Computed values

At the rev-vdW-DF2 with HSE06 band edges level, Ag at an interstitial site (Ag_i) in α-OSn (P4/nmm) (each chemical potential set to the energy per atom of the pure element) (remark: an unsure finite-size correction; a lower state may be missing; not checked against measurements) shows a formation energy ΔEf with the Fermi level at the center of the bandgap of 2.56 eV and a lowest-formation-energy charge state at midgap of 1 e. At the rev-vdW-DF2 with HSE06 band edges level, C replacing Si (C_Si) in zinc blende GeSi (each chemical potential set to the energy per atom of the pure element) (remark: not checked against measurements) shows a formation energy ΔEf with the Fermi level at the center of the bandgap of 1.98 eV and a lowest-formation-energy charge state at midgap of 0.00 e. At the HSE06 level, Hf on B's site in h-BN (P63/mmc) (with the pure elements as reservoirs) (remark: a hybrid suits this metal reservoir poorly; not checked against measurements) shows a formation energy ΔEf with the Fermi level at the center of the bandgap of 3.69 eV, a lowest-formation-energy charge state at midgap of 1 e, a formation energy in the +1 charge state with the Fermi level at the valence band maximum of 0.93 eV, a formation energy in the 0 charge state with the Fermi level at the valence band maximum of 4.81 eV and a formation energy in the -1 charge state with the Fermi level at the valence band maximum of 9.52 eV.